Within rev-vdW-DF2, the band of the O-H stretch of weakly hydrogen-bonded OH bonded to Si (one mode per cell) at the reacting site before the step O-SiMe3* + MgCp2 → O-Mg(C5H5)* + Si(C5H5)Me3 (earlier: SiMe3(NMe2) binds at O-H and loses NMe2 as HNMe2) on OH-terminated α-cristobalite SiO2(101) with 4.9 single Si-OH groups per nm² (simulation cell of 1.6 nm²) is found to have a mean internuclear distance r of the bonds taking part in the stretch of 0.976 Å.